First-principles data

Hf2Zr5B4N4 (R-3m) by GGA-PBEsol => shear modulus 171 GPa, Young's modulus 416 GPa
Li3In2AlTe6 (I-42d) by r²SCAN+rVV10 => shear modulus 12 GPa, Young's modulus 33 GPa
Zr7N10 (C2/m) by r²SCAN => shear modulus 79 GPa, Young's modulus 197 GPa
Sc17Mo3TcO35F (P1) by r²SCAN => shear modulus 79 GPa, Young's modulus 206 GPa
Cs2AuTi9N12 (P-1) by r²SCAN => shear modulus 33 GPa, Young's modulus 83 GPa
Mg3Se2S (P63/mmc) by r²SCAN => shear modulus 40 GPa, Young's modulus 101 GPa
Ba2PdI2 (P-3m1) by r²SCAN+rVV10 => shear modulus 7 GPa, Young's modulus 18 GPa
Bi6MoO9Cl6 (P21/m) by r²SCAN+D4 => shear modulus 34 GPa, Young's modulus 85 GPa